Relaxed structures from a DFT study of interstitial Hf at the Lomer edge dislocation in Si (Fd-3m)

They can include metastable forms and reference structures, such as a clean host or a free molecule. Learned potentials proposed many of the starting structures, and made any amorphous part.

The defect in the dipole's cell (HfSi560, charge +2), relaxed in r2SCAN:
561
Lattice="19.118 -19.3038 -1.9265 19.1181 19.3038 1.9234 0 0 15.3992" pbc="T T T"
Si 19.286 -17.157 0.048
Si 17.445 -15.786 0.024
Si 21.276 -15.804 0.015
Si 15.892 -11.681 -0.003
Si 19.63 -11.724 0
Si 23.467 -11.718 -0.001
Si 12.124 -11.564 -0.004
Si 25.44 -10.364 -0.002
Si 10.192 -10.295 -0.002
Si 14.047 -10.294 -0.003
Si 17.777 -10.313 -0.003
Si 21.548 -10.332 -0.002
Si 8.262 -6.47 -0.001
Si 12.101 -6.471 -0.002
Si 15.808 -6.306 -0.004
Si 19.507 -6.188 -0.004
Si 23.363 -6.168 -0.004
Si 27.287 -6.067 -0.004
Si 31.144 -6.115 -0.003
Si 10.184 -5.233 -0.002
Si 6.48 -5.015 -0.001
Si 13.885 -5.016 -0.003
Si 33.175 -4.88 -0.004
Si 17.561 -4.805 -0.003
Si 21.37 -4.799 -0.004
Si 25.245 -4.743 -0.004
Si 29.219 -4.611 -0.003
Hf 33.81 -1.821 -0.006
Si 9.01 -1.238 -0.002
Si 11.385 -1.241 -0.001
Si 5.452 -0.751 -0.001
Si 14.96 -0.755 -0.003
Si 31.461 -0.765 -0.005
Si 1.627 -0.686 -0.001
Si 18.828 -0.701 -0.003
Si 22.701 -0.663 -0.004
Si 26.643 -0.547 -0.004
Si 36.303 -0.45 -0.003
Si 18.894 -18.536 1.943
Si 17.609 -14.452 1.945
Si 21.424 -14.454 1.941
Si 19.55 -13.077 1.935
Si 23.413 -13.108 1.931
Si 15.826 -12.992 1.924
Si 10.185 -9.015 1.922
Si 14.04 -9.01 1.922
Si 17.77 -8.978 1.922
Si 29.275 -8.953 1.933
Si 21.537 -8.946 1.924
Si 25.426 -8.937 1.926
Si 8.255 -7.745 1.924
Si 12.118 -7.744 1.923
Si 15.883 -7.617 1.923
Si 19.613 -7.554 1.922
Si 23.451 -7.564 1.924
Si 27.344 -7.498 1.93
Si 10.191 -3.989 1.923
Si 6.593 -3.717 1.925
Si 13.791 -3.718 1.923
Si 33.171 -3.501 1.933
Si 17.363 -3.45 1.921
Si 21.183 -3.43 1.921
Si 25.108 -3.348 1.922
Si 8.51 -2.47 1.923
Si 11.877 -2.471 1.925
Si 5.009 -2.08 1.923
Si 15.386 -2.086 1.923
Si 19.178 -2.042 1.923
Si 23.024 -2.017 1.922
Si 26.989 -1.904 1.927
Si 35.801 -1.796 1.861
Si 7.952 1.907 1.926
Si 12.441 1.903 1.924
Si 3.968 2.043 1.929
Si 16.438 2.028 1.923
Si 20.296 2.058 1.922
Si 24.098 2.099 1.922
Si 34.624 2.128 1.931
Si 31.028 2.446 1.929
Si 27.615 2.489 1.93
Si 10.195 3.121 1.925
Si 6.061 3.359 1.926
Si 14.336 3.351 1.924
Si 18.284 3.443 1.924
Si 22.115 3.463 1.924
Si 25.695 3.731 1.928
Si 32.956 3.693 1.909
Si 29.336 3.973 1.92
Si 8.246 7.482 1.924
Si 12.119 7.485 1.923
Si 16.027 7.578 1.923
Si 19.867 7.571 1.923
Si 23.6 7.628 1.923
Si 27.376 7.74 1.92
Si 10.176 8.919 1.923
Si 14.042 8.937 1.923
Si 17.944 8.967 1.923
Si 21.713 8.994 1.924
Si 25.453 9.01 1.922
Si 23.667 13.003 1.924
Si 19.951 13.132 1.924
Si 16.072 13.151 1.923
Si 18.081 14.528 1.923
Si 21.917 14.507 1.923
Si 29.153 -3.198 1.956
Si 31.294 -2.023 1.978
Si 17.39 -15.837 3.846
Si 15.887 -11.679 3.848
Si 12.124 -11.567 3.845
Si 14.043 -10.292 3.849
Si 17.775 -10.313 3.848
Si 8.264 -6.472 3.849
Si 12.102 -6.471 3.848
Si 15.809 -6.304 3.847
Si 19.51 -6.186 3.847
Si 23.372 -6.163 3.848
Si 10.184 -5.233 3.849
Si 6.484 -5.016 3.849
Si 13.886 -5.016 3.848
Si 17.563 -4.804 3.847
Si 21.375 -4.798 3.847
Si 25.26 -4.741 3.85
Si 9 -1.237 3.849
Si 11.378 -1.238 3.849
Si 14.96 -0.756 3.848
Si 18.829 -0.701 3.847
Si 22.703 -0.663 3.847
Si 31.926 -0.587 3.815
Si 7.551 0.558 3.849
Si 12.833 0.554 3.849
Si 3.616 0.686 3.849
Si 16.773 0.676 3.849
Si 20.648 0.716 3.848
Si 24.517 0.769 3.849
Si 34.094 0.768 3.817
Si 28.112 1.237 3.842
Si 30.495 1.224 3.849
Si 14.211 4.747 3.849
Si 18.101 4.814 3.849
Si 21.916 4.819 3.848
Si 33.025 5.006 3.834
Si 29.318 5.226 3.841
Si 12.149 6.041 3.85
Si 16.101 6.176 3.849
Si 19.967 6.202 3.849
Si 27.396 6.465 3.844
Si 31.241 6.461 3.842
Si 21.709 10.333 3.848
Si 25.447 10.294 3.846
Si 14.036 10.37 3.848
Si 17.942 10.361 3.847
Si 16.015 11.742 3.845
Si 23.604 11.688 3.848
Si 19.864 11.759 3.846
Si 18.336 15.905 3.834
Si 22.146 15.864 3.847
Si 20.344 17.277 3.845
Si 19.228 -17.213 3.864
Si 21.234 -15.837 3.855
Si 19.631 -11.72 3.857
Si 23.47 -11.713 3.854
Si 25.443 -10.362 3.853
Si 21.549 -10.329 3.853
Si 27.303 -6.067 3.865
Si 31.224 -6.066 3.862
Si 33.288 -4.781 3.892
Si 29.247 -4.623 3.876
Si 5.422 -0.751 3.851
Si 1.558 -0.688 3.85
Si 35.965 -0.582 3.855
Si 26.64 -0.545 3.85
Si 10.192 4.579 3.85
Si 6.175 4.753 3.853
Si 25.597 5.027 3.851
Si 8.23 6.041 3.852
Si 23.673 6.317 3.85
Si 12.081 11.786 3.865
Si 18.855 -18.572 5.772
Si 17.578 -14.483 5.771
Si 21.409 -14.469 5.771
Si 19.529 -13.099 5.771
Si 23.401 -13.118 5.771
Si 15.82 -12.993 5.771
Si 10.187 -9.018 5.773
Si 14.039 -9.008 5.772
Si 17.77 -8.976 5.771
Si 21.542 -8.939 5.773
Si 25.431 -8.935 5.779
Si 29.29 -8.938 5.779
Si 8.257 -7.747 5.774
Si 12.117 -7.743 5.773
Si 15.883 -7.615 5.772
Si 19.614 -7.552 5.772
Si 23.457 -7.56 5.774
Si 27.35 -7.499 5.784
Si 10.184 -3.988 5.773
Si 6.579 -3.715 5.774
Si 13.789 -3.716 5.772
Si 17.368 -3.449 5.771
Si 21.197 -3.428 5.771
Si 25.144 -3.34 5.772
Si 33.459 -3.324 5.771
Si 29.288 -3.122 5.771
Si 8.499 -2.47 5.773
Si 11.871 -2.47 5.774
Si 4.986 -2.086 5.773
Si 15.387 -2.086 5.773
Si 19.185 -2.043 5.773
Si 23.043 -2.015 5.772
Si 35.576 -1.992 5.75
Si 27.041 -1.896 5.772
Si 31.551 -1.899 5.768
Si 7.942 1.904 5.775
Si 12.439 1.903 5.774
Si 3.946 2.035 5.775
Si 16.437 2.028 5.773
Si 20.295 2.058 5.772
Si 24.094 2.1 5.773
Si 34.519 2.091 5.759
Si 27.62 2.471 5.768
Si 31.004 2.464 5.769
Si 10.19 3.119 5.774
Si 14.335 3.35 5.774
Si 6.046 3.352 5.774
Si 18.283 3.443 5.774
Si 22.112 3.465 5.775
Si 25.7 3.72 5.772
Si 32.923 3.716 5.767
Si 29.315 3.982 5.767
Si 8.245 7.48 5.78
Si 12.122 7.486 5.775
Si 16.028 7.578 5.773
Si 19.867 7.572 5.773
Si 23.6 7.629 5.774
Si 27.376 7.739 5.77
Si 10.175 8.915 5.783
Si 14.046 8.939 5.774
Si 17.944 8.969 5.772
Si 21.712 8.995 5.774
Si 25.453 9.009 5.772
Si 29.311 9.007 5.77
Si 23.673 13.001 5.773
Si 16.102 13.148 5.764
Si 19.961 13.133 5.767
Si 18.095 14.531 5.76
Si 21.923 14.504 5.769
Si 19.228 -17.213 7.68
Si 17.389 -15.838 7.696
Si 21.234 -15.837 7.687
Si 15.887 -11.679 7.695
Si 19.63 -11.721 7.686
Si 23.467 -11.718 7.691
Si 12.124 -11.567 7.699
Si 25.438 -10.37 7.694
Si 14.043 -10.292 7.696
Si 17.774 -10.314 7.694
Si 21.548 -10.331 7.691
Si 8.264 -6.471 7.698
Si 12.102 -6.47 7.698
Si 15.811 -6.303 7.696
Si 19.515 -6.185 7.696
Si 23.382 -6.159 7.697
Si 27.332 -6.04 7.697
Si 31.26 -6.034 7.696
Si 10.184 -5.232 7.699
Si 6.483 -5.016 7.699
Si 13.886 -5.016 7.697
Si 17.566 -4.805 7.697
Si 21.382 -4.798 7.696
Si 25.274 -4.737 7.696
Si 33.328 -4.731 7.696
Si 29.293 -4.578 7.696
Si 8.995 -1.237 7.698
Si 11.374 -1.237 7.699
Si 5.411 -0.755 7.699
Si 14.96 -0.756 7.697
Si 1.543 -0.696 7.698
Si 18.831 -0.701 7.697
Si 22.708 -0.663 7.696
Si 35.908 -0.654 7.696
Si 26.652 -0.545 7.696
Si 31.957 -0.549 7.696
Si 7.543 0.555 7.698
Si 12.831 0.554 7.698
Si 3.604 0.68 7.698
Si 16.773 0.676 7.698
Si 20.649 0.716 7.698
Si 24.522 0.768 7.697
Si 34.093 0.771 7.695
Si 28.116 1.241 7.695
Si 30.499 1.239 7.696
Si 10.19 4.578 7.698
Si 6.167 4.747 7.699
Si 14.211 4.747 7.699
Si 18.101 4.814 7.698
Si 21.915 4.821 7.698
Si 25.601 5.021 7.697
Si 33.016 5.015 7.695
Si 29.312 5.224 7.696
Si 8.224 6.034 7.7
Si 12.15 6.039 7.699
Si 16.102 6.176 7.698
Si 19.966 6.204 7.699
Si 23.675 6.314 7.698
Si 27.393 6.466 7.696
Si 31.231 6.465 7.696
Si 21.71 10.335 7.697
Si 25.448 10.293 7.697
Si 14.046 10.374 7.699
Si 17.945 10.362 7.696
Si 16.024 11.747 7.696
Si 23.606 11.687 7.698
Si 12.105 11.805 7.71
Si 19.866 11.762 7.694
Si 18.29 15.886 7.694
Si 22.118 15.857 7.697
Si 20.308 17.268 7.694
Si 18.894 -18.535 9.6
Si 17.608 -14.453 9.598
Si 21.422 -14.457 9.602
Si 19.548 -13.079 9.608
Si 23.41 -13.112 9.612
Si 15.825 -12.992 9.619
Si 10.186 -9.015 9.623
Si 14.04 -9.01 9.621
Si 17.772 -8.978 9.619
Si 21.539 -8.946 9.618
Si 25.428 -8.94 9.613
Si 29.288 -8.94 9.613
Si 8.256 -7.745 9.623
Si 12.118 -7.745 9.623
Si 15.884 -7.617 9.621
Si 19.614 -7.554 9.62
Si 23.454 -7.565 9.618
Si 27.347 -7.502 9.608
Si 10.184 -3.988 9.623
Si 6.579 -3.716 9.624
Si 13.789 -3.716 9.621
Si 17.368 -3.449 9.62
Si 21.197 -3.428 9.62
Si 25.144 -3.34 9.62
Si 33.458 -3.325 9.621
Si 29.288 -3.122 9.621
Si 8.499 -2.469 9.623
Si 11.871 -2.47 9.623
Si 4.986 -2.086 9.624
Si 15.386 -2.087 9.622
Si 19.185 -2.043 9.622
Si 23.043 -2.015 9.621
Si 35.576 -1.992 9.642
Si 27.041 -1.896 9.62
Si 31.55 -1.9 9.623
Si 7.942 1.904 9.621
Si 12.439 1.903 9.622
Si 3.945 2.034 9.621
Si 16.437 2.028 9.623
Si 20.295 2.058 9.621
Si 24.094 2.1 9.62
Si 34.518 2.091 9.632
Si 27.62 2.471 9.623
Si 31.004 2.464 9.623
Si 10.191 3.118 9.622
Si 6.045 3.35 9.621
Si 14.336 3.349 9.623
Si 18.283 3.443 9.623
Si 22.112 3.465 9.623
Si 25.7 3.721 9.622
Si 32.922 3.716 9.623
Si 29.315 3.982 9.624
Si 8.246 7.48 9.621
Si 12.124 7.486 9.622
Si 16.03 7.579 9.623
Si 19.867 7.573 9.623
Si 23.599 7.631 9.62
Si 27.376 7.739 9.622
Si 10.178 8.915 9.622
Si 14.049 8.939 9.622
Si 17.945 8.971 9.623
Si 21.712 8.998 9.623
Si 25.454 9.009 9.623
Si 29.311 9.006 9.623
Si 23.674 13.001 9.623
Si 16.103 13.15 9.623
Si 19.967 13.126 9.623
Si 18.102 14.517 9.623
Si 21.922 14.501 9.623
Si 19.285 -17.158 11.496
Si 17.443 -15.787 11.519
Si 21.275 -15.805 11.528
Si 15.892 -11.681 11.545
Si 19.63 -11.725 11.542
Si 23.467 -11.72 11.542
Si 12.124 -11.564 11.548
Si 25.44 -10.366 11.541
Si 14.047 -10.294 11.547
Si 17.777 -10.314 11.544
Si 21.547 -10.333 11.543
Si 8.263 -6.471 11.548
Si 12.102 -6.471 11.547
Si 15.81 -6.305 11.545
Si 19.511 -6.187 11.544
Si 23.371 -6.165 11.543
Si 27.301 -6.069 11.527
Si 31.223 -6.067 11.53
Si 10.184 -5.233 11.548
Si 6.483 -5.016 11.549
Si 13.886 -5.017 11.546
Si 17.563 -4.805 11.546
Si 21.375 -4.8 11.545
Si 33.287 -4.782 11.499
Si 25.259 -4.743 11.541
Si 29.246 -4.624 11.516
Si 9 -1.237 11.547
Si 11.378 -1.238 11.548
Si 5.422 -0.751 11.547
Si 14.96 -0.756 11.546
Si 1.558 -0.689 11.547
Si 18.829 -0.701 11.546
Si 22.703 -0.663 11.545
Si 35.966 -0.582 11.537
Si 26.64 -0.545 11.542
Si 7.551 0.557 11.547
Si 12.833 0.554 11.547
Si 3.615 0.685 11.548
Si 16.773 0.676 11.548
Si 20.647 0.716 11.547
Si 24.517 0.769 11.545
Si 28.112 1.237 11.549
Si 30.495 1.224 11.543
Si 10.192 4.578 11.546
Si 6.173 4.749 11.542
Si 14.212 4.747 11.547
Si 18.101 4.814 11.548
Si 21.916 4.821 11.548
Si 25.597 5.028 11.542
Si 29.318 5.226 11.55
Si 8.228 6.035 11.543
Si 12.151 6.04 11.546
Si 16.102 6.176 11.548
Si 19.967 6.204 11.548
Si 23.672 6.318 11.545
Si 27.395 6.465 11.549
Si 31.241 6.461 11.549
Si 21.71 10.333 11.55
Si 25.448 10.294 11.547
Si 14.046 10.374 11.546
Si 16.023 11.747 11.549
Si 23.605 11.688 11.548
Si 12.104 11.803 11.535
Si 22.118 15.857 11.549
Si 20.308 17.269 11.549
Si 31.925 -0.589 11.576
Si 34.094 0.767 11.574
Si 33.025 5.006 11.556
Si 17.945 10.362 11.55
Si 19.867 11.762 11.552
Si 18.29 15.885 11.552
Si 29.152 -3.2 13.437
Si 31.293 -2.025 13.413
Si 19.087 -18.406 13.472
Si 17.605 -14.466 13.471
Si 21.419 -14.46 13.471
Si 19.544 -13.084 13.471
Si 23.41 -13.112 13.471
Si 15.829 -12.994 13.471
Si 10.185 -9.015 13.472
Si 14.041 -9.01 13.471
Si 17.771 -8.979 13.47
Si 29.275 -8.953 13.459
Si 21.537 -8.947 13.469
Si 25.425 -8.939 13.468
Si 8.255 -7.745 13.473
Si 12.119 -7.745 13.472
Si 15.884 -7.617 13.471
Si 19.613 -7.554 13.47
Si 23.451 -7.565 13.469
Si 27.343 -7.5 13.463
Si 10.192 -3.989 13.473
Si 6.593 -3.716 13.474
Si 13.792 -3.718 13.47
Si 17.364 -3.45 13.47
Si 33.17 -3.502 13.457
Si 21.183 -3.431 13.469
Si 25.108 -3.349 13.468
Si 8.51 -2.47 13.473
Si 11.877 -2.471 13.471
Si 5.01 -2.08 13.475
Si 15.386 -2.086 13.472
Si 19.178 -2.043 13.472
Si 23.024 -2.017 13.47
Si 26.988 -1.904 13.465
Si 35.806 -1.793 13.533
Si 7.952 1.907 13.47
Si 12.441 1.903 13.472
Si 3.968 2.042 13.468
Si 16.438 2.028 13.472
Si 20.296 2.058 13.471
Si 24.098 2.1 13.471
Si 34.623 2.126 13.461
Si 31.027 2.447 13.462
Si 27.615 2.49 13.461
Si 10.195 3.12 13.471
Si 6.06 3.357 13.469
Si 14.337 3.35 13.473
Si 18.284 3.443 13.473
Si 22.115 3.464 13.473
Si 25.695 3.731 13.466
Si 32.956 3.693 13.481
Si 29.335 3.973 13.472
Si 8.244 7.478 13.466
Si 12.121 7.485 13.47
Si 16.028 7.578 13.473
Si 19.867 7.572 13.474
Si 23.6 7.628 13.472
Si 27.376 7.74 13.473
Si 10.174 8.914 13.462
Si 14.045 8.939 13.471
Si 17.944 8.968 13.474
Si 21.713 8.995 13.474
Si 25.453 9.01 13.473
Si 29.311 9.008 13.471
Si 23.672 13.002 13.473
Si 16.101 13.148 13.481
Si 19.96 13.133 13.479
Si 18.094 14.53 13.486
Si 21.922 14.505 13.477
Si 7.568 0.561 15.398
Si 12.834 0.555 15.398
Si 3.659 0.694 15.398
Si 16.773 0.677 15.398
Si 20.647 0.717 15.397
Si 24.517 0.765 15.397
Si 34.346 0.853 15.396
Si 28.075 1.269 15.395
Si 30.446 1.268 15.395
Si 10.192 4.579 15.397
Si 14.211 4.747 15.398
Si 6.174 4.751 15.397
Si 18.101 4.813 15.398
Si 21.917 4.819 15.398
Si 25.6 5.024 15.396
Si 33.025 5.011 15.395
Si 29.32 5.223 15.395
Si 8.23 6.04 15.396
Si 12.149 6.041 15.397
Si 16.101 6.175 15.398
Si 19.968 6.202 15.398
Si 23.675 6.315 15.398
Si 27.397 6.462 15.396
Si 31.239 6.463 15.395
Si 21.709 10.333 15.399
Si 25.446 10.296 15.397
Si 14.035 10.37 15.397
Si 17.941 10.361 15.399
Si 16.015 11.742 15.401
Si 23.603 11.689 15.398
Si 12.08 11.785 15.381
Si 19.864 11.759 15.4
Si 18.336 15.905 15.411
Si 22.147 15.864 15.399
Si 20.344 17.276 15.399
